Computed values

compound  symmetry  system  method  remark  result
Mo3Se4  No. 148  N substituting for Se (N(Se)) (3-fold site), 1 out of 16  r2SCAN+D3(BJ)-ATM  -  substitutional energy 1.39 eV
LaCoO3  Pnma  (100) surface, 5.3 Å film  MACE-MPA-0 (machine-learned potential)  -  specific surface energy 0.80 J/m²
LiFePb2O6  No. 146  neutral Pb monovacancy (V(Pb)) (site 2 of 2), 40-atom host supercell, chemical potentials taken from the elemental phases  BEEF-vdW  doubtful: it includes the strain energy of another functional's geometry  defect formation enthalpy ΔHf 3.15 eV
RaTe (radium telluride)  No. 225  (001) surface plane, 10.7 Å thick  r2SCAN  -  conduction band minimum below the vacuum level 2.13 eV
InGa5Al2Sb8  P1  neutral Ga-on-Al antisite (site 1 of 2), 32-atom cell  HSE12  -  theoretical largest gap near EF 0.809 eV; theoretical highest occupied to lowest unoccupied eigenvalue gap 0.809 eV
PtCuAl2  Fm-3m  -  optB88-vdW  -  N(E) within ~0.4 eV of EF 0.218 states/eV per atom
LiBaBiCl6  No. 149  -  PBEsol  -  length of lattice vector a 6.772 Å; unit-cell parameter c 6.602 Å; calculated density 3.584 g/cc; mean nearest-neighbor separation 2.636 Å; mean bond length at the Cl site for 3-fold coordination 2.774 Å
GeSi3  No. 157  neutral Ge monovacancy (V(Ge)) (site 1 of 2), 72-atom simulation cell  r2SCAN  -  average outward relaxation of the first-neighbor shell around the defect -0.113 Å; maximum displacement of a host atom from its unrelaxed position 0.147 Å
MnPdNiGa (100) surface  No. 119  9.5 Å thick  PBEsol  -  work function Φ 4.45 eV
ZnGaSnSb3  Imm2  (010) surface, 8.9 Å film  BEEF-vdW  -  conduction band minimum below the vacuum level 4.52 eV
Ta6TiC7  No. 166  -  LDA  -  N(E) within ~0.4 eV of EF 0.313 states/eV per atom
Cd3S2Se  No. 43  -  PBEsol+D3(BJ)  -  theoretical largest gap near EF 0.919 eV; theoretical highest occupied to lowest unoccupied eigenvalue gap 0.919 eV
Ag3AuIn4O8  No. 166  -  SevenNet-l3i5+D3(BJ) (machine-learned potential)  -  Voigt–Reuss–Hill shear modulus 29.07 GPa; isotropic Young's modulus in the Voigt–Reuss–Hill (VRH) scheme 80.69 GPa; single-crystal elastic constant C11 159.1 GPa; single-crystal elastic constant C12 77.06 GPa; single-crystal elastic constant C13 90.76 GPa; single-crystal elastic constant C33 287.6 GPa
LaVO4 (lanthanum vanadate)  No. 88  (001) surface plane, 5.9 Å thick  HSE06  -  VBM depth below vacuum 7.85 eV
EuI2 (europium diiodide)  No. 14  (001) surface plane, 7.7 Å thick  HISS  -  magnetic moment per atom 2.33 μ_B/atom
BaSr2Zn  No. 123  -  PBEsol  -  Debye temperature ΘD from the average sound velocity 162.6 K
SrOsO3 (001) surface  No. 12  12.3 Å thick  r2SCAN  -  specific surface energy 0.94 J/m²
Ag2HgGeS2Te2  Fmm2  (110) surface, 12.0 Å film  SevenNet-0 (machine-learned potential)  -  specific surface energy 0.18 J/m²
CdBr2  P63mc  -  r2SCAN+D4  -  electron band mass 0.30 m₀
YB6  Pm-3m  -  vdW-DF3-opt2  -  N(E) within ~0.4 eV of EF 0.122 states/eV per atom
Ir3Rh  P4/mmm  neutral Ir vacancy (next to 8 Ir and 4 Rh), 32-atom cell, Ir-rich  HSE06  doubtful: it includes the strain energy of another functional's geometry  defect formation enthalpy ΔHf 2.00 eV
Au3F8  No. 14  O substituting for F (O(F)) (site 1 of 4), 6.25% O substitution  optB88-vdW  -  N(E) within ~0.4 eV of EF 0.284 states/eV per atom
OsBiSe (010) surface  No. 14  16.0 Å thick  HISS  -  theoretical minimum vertical band gap 0.986 eV
SrFe2P2  I4/mmm  (101) surface, 3.6 Å film  PBEsol  -  specific surface energy 1.63 J/m²